In5AlP3Sb3 (Amm2, no. 38) was studied in BEEF-vdW, where its formation energy per atom equals 0.08 eV/atom.
Ti3Co5Al4 (Pmm2, no. 25) ((010) plane strained biaxially by +1.5%) was studied in TASK (remark: doubtful), where its computed Eg equals 0.00 eV.
Within MACE-MPA-0 (machine-learned potential), MgAg2MnO4 (P2/m, no. 10) is found to have a V/N of 12.4 Å^3/atom.
Cr3Nb7 (C2/m) was studied in PBEsol, where its lowest Γ-point phonon frequency excluding acoustic modes (imaginary reported as negative) equals 105.1 cm⁻¹.
Within optB88-vdW, ZnInGeAs3 (Cm, no. 8) ((001) plane strained biaxially by +1.5%) is found to have a density of states within about 0.2 eV of the Fermi energy of 0.038 states/eV per atom.
EuZnIn (Imm2, no. 44) ((001) plane strained biaxially by -0.8%) was studied in PBEsol (remark: doubtful), where its density of states within about 0.2 eV of the Fermi energy equals 1.710 states/eV per atom.
Within rMS-RPBEl, FeZn2Al6 (P-62m, no. 189) ((0001) plane strained biaxially by +0.5%) is found to have a density of states within about 0.2 eV of the Fermi energy of 0.398 states/eV per atom.
Within optB88-vdW, Sn3Ge7Pb2 (Cm) is found to have a formation energy per atom of 0.16 eV/atom.
Within RPA@r²SCAN, ScSi2 (C2/m, no. 12) (remark: doubtful: it includes the strain energy of another functional's geometry) is found to have a formation energy per atom of -0.20 eV/atom.
Within PBEsol, Y2MgAl (P4/mmm, no. 123) is found to have a lowest Γ-point phonon frequency excluding acoustic modes (imaginary reported as negative) of 112.8 cm⁻¹.
Within N12-SX, CrBrI2 (Ama2, no. 40) (remark: not the ground state) is found to have a computed Eg of 2.02 eV.
Within PBEsol, LiHg2TlTe4 (I-42m) is found to have a V/N of 33.9 Å^3/atom.
CuTiN2 (Pnma) was studied in r²SCAN, where its V/N equals 10.9 Å^3/atom.
Within r²SCAN, InCrO2 (C2/m, no. 12) ((010) plane strained biaxially by +0.75%) is found to have a net magnetic moment μ of 0.00 Bohr magnetons per atom.
MgHg3SSe3 (P3m1, no. 156) was studied in SG4, where its single-crystal elastic constant C44 equals 11.30 GPa, its Poisson's ratio (Hill) equals 0.379, its longitudinal sound velocity vl (polycrystalline) equals 3.187 km/s, its vt (polycrystal) equals 1.406 km/s and its θD from the mean sound velocity equals 156.8 K.
MgPb3S2Se2 (R3m, no. 160) was studied in r²SCAN, where its V/N equals 25.7 Å^3/atom.